Simulation summary

Compound  Symmetry  System  Method  Result
HfOZr2  C2/c, #15  start: r²SCAN  G0W0 from r2SCAN  hot-electron lifetime at 2 eV (G0W0) 5.4 fs; single-shot GW inelastic MFP of excited electrons at 2 eV 1.6 nm; G0W0 quasiparticle lifetime of holes 2 eV below the Fermi level 3.5 fs; G0W0 hole inelastic mean free path at 2 eV 0.8 nm; single-shot GW inelastic MFP of excited electrons at 5 eV 0.4 nm
OTa  Pm-3m, #221  -  G0W0 from r2SCAN  hot-electron lifetime at 2 eV (G0W0) 4.5 fs; single-shot GW inelastic MFP of excited electrons at 2 eV 2.0 nm; single-shot GW inelastic MFP of excited electrons at 5 eV 1.0 nm; G0W0 quasiparticle lifetime of holes 2 eV below the Fermi level 7.1 fs; G0W0 hole inelastic mean free path at 2 eV 3.3 nm
CuPd4  I4/m, #87  start: r²SCAN  G0W0 from r2SCAN  hot-electron lifetime at 2 eV (G0W0) 6.9 fs; single-shot GW inelastic MFP of excited electrons at 2 eV 8.9 nm; G0W0 quasiparticle lifetime of holes 2 eV below the Fermi level 1.6 fs; G0W0 hole inelastic mean free path at 2 eV 0.5 nm; single-shot GW inelastic MFP of excited electrons at 5 eV 2.8 nm
orthorhombic B2Ru  -  -  G0W0 from r2SCAN  hot-electron lifetime at 2 eV (G0W0) 5.3 fs; single-shot GW inelastic MFP of excited electrons at 2 eV 3.0 nm; single-shot GW inelastic MFP of excited electrons at 5 eV 1.1 nm; G0W0 quasiparticle lifetime of holes 2 eV below the Fermi level 7.7 fs; G0W0 hole inelastic mean free path at 2 eV 3.0 nm
As4TeY5  Immm, #71  -  G0W0 from r2SCAN  hot-electron lifetime at 2 eV (G0W0) 7.1 fs; single-shot GW inelastic MFP of excited electrons at 2 eV 3.8 nm; single-shot GW inelastic MFP of excited electrons at 5 eV 1.1 nm; G0W0 quasiparticle lifetime of holes 2 eV below the Fermi level 16.4 fs; G0W0 hole inelastic mean free path at 2 eV 5.8 nm
L12 InZr3  -  -  G0W0 from r2SCAN  hot-electron lifetime at 2 eV (G0W0) 3.9 fs; single-shot GW inelastic MFP of excited electrons at 2 eV 1.94 nm; single-shot GW inelastic MFP of excited electrons at 5 eV 0.5 nm; G0W0 quasiparticle lifetime of holes 2 eV below the Fermi level 3.4 fs; G0W0 hole inelastic mean free path at 2 eV 0.9 nm
MgAg5Al2  Immm  -  G0W0 from r2SCAN  hot-electron lifetime at 2 eV (G0W0) 10.1 fs; single-shot GW inelastic MFP of excited electrons at 2 eV 9.6 nm; single-shot GW inelastic MFP of excited electrons at 5 eV 2.9 nm; G0W0 quasiparticle lifetime of holes 2 eV below the Fermi level 6.9 fs; G0W0 hole inelastic mean free path at 2 eV 6.0 nm
Co2NiV  R-3m, #166  -  G0W0 from r2SCAN  hot-electron lifetime at 2 eV (G0W0) 4.1 fs; single-shot GW inelastic MFP of excited electrons at 2 eV 1.1 nm; single-shot GW inelastic MFP of excited electrons at 5 eV 1.0 nm; G0W0 quasiparticle lifetime of holes 2 eV below the Fermi level 4.8 fs; G0W0 hole inelastic mean free path at 2 eV 0.6 nm
Sc2Cu2P3  R-3m  -  G0W0 from r2SCAN  hot-electron lifetime at 2 eV (G0W0) 15.5 fs; single-shot GW inelastic MFP of excited electrons at 2 eV 5.3 nm; single-shot GW inelastic MFP of excited electrons at 5 eV 1.5 nm; G0W0 quasiparticle lifetime of holes 2 eV below the Fermi level 5.5 fs; G0W0 hole inelastic mean free path at 2 eV 1.5 nm
Li6Au3In  P21/m  -  G0W0 from r2SCAN  hot-electron lifetime at 2 eV (G0W0) 4.9 fs; single-shot GW inelastic MFP of excited electrons at 2 eV 3.4 nm; single-shot GW inelastic MFP of excited electrons at 5 eV 1.01 nm; G0W0 quasiparticle lifetime of holes 2 eV below the Fermi level 5.8 fs; G0W0 hole inelastic mean free path at 2 eV 2.9 nm
ordered Ag2Te0.5Se2.5  I4/m, #87  -  G0W0 from r2SCAN  hot-electron lifetime at 2 eV (G0W0) 8.5 fs; single-shot GW inelastic MFP of excited electrons at 2 eV 3.5 nm; single-shot GW inelastic MFP of excited electrons at 5 eV 1.39 nm; G0W0 quasiparticle lifetime of holes 2 eV below the Fermi level 3.1 fs; G0W0 hole inelastic mean free path at 2 eV 1.4 nm
KPbPd2  P63/mmc, #194  start: r²SCAN  G0W0 from r2SCAN  hot-electron lifetime at 2 eV (G0W0) 5.3 fs; single-shot GW inelastic MFP of excited electrons at 2 eV 4.0 nm; G0W0 quasiparticle lifetime of holes 2 eV below the Fermi level 9.1 fs; G0W0 hole inelastic mean free path at 2 eV 1.0 nm; single-shot GW inelastic MFP of excited electrons at 5 eV 0.9 nm
MoOs3  P63/mmc, #194  -  G0W0 from r2SCAN  hot-electron lifetime at 2 eV (G0W0) 11.6 fs; single-shot GW inelastic MFP of excited electrons at 2 eV 6.0 nm; single-shot GW inelastic MFP of excited electrons at 5 eV 1.8 nm; G0W0 quasiparticle lifetime of holes 2 eV below the Fermi level 7.0 fs; G0W0 hole inelastic mean free path at 2 eV 2.6 nm
Ir2Si  Pnma, #62  -  G0W0 from r2SCAN  hot-electron lifetime at 2 eV (G0W0) 6.4 fs; single-shot GW inelastic MFP of excited electrons at 2 eV 3.1 nm; single-shot GW inelastic MFP of excited electrons at 5 eV 1.8 nm; G0W0 quasiparticle lifetime of holes 2 eV below the Fermi level 6.2 fs; G0W0 hole inelastic mean free path at 2 eV 1.4 nm
MgPd2Si  Cmcm, #63  -  G0W0 from r2SCAN  hot-electron lifetime at 2 eV (G0W0) 11.1 fs; single-shot GW inelastic MFP of excited electrons at 2 eV 8.4 nm; single-shot GW inelastic MFP of excited electrons at 5 eV 2.5 nm; G0W0 quasiparticle lifetime of holes 2 eV below the Fermi level 12.7 fs; G0W0 hole inelastic mean free path at 2 eV 4.8 nm
Al6CoGe2  P-62m, #189  -  G0W0 from r2SCAN  hot-electron lifetime at 2 eV (G0W0) 11.5 fs; single-shot GW inelastic MFP of excited electrons at 2 eV 10.4 nm; single-shot GW inelastic MFP of excited electrons at 5 eV 2.6 nm; G0W0 quasiparticle lifetime of holes 2 eV below the Fermi level 13.3 fs; G0W0 hole inelastic mean free path at 2 eV 3.7 nm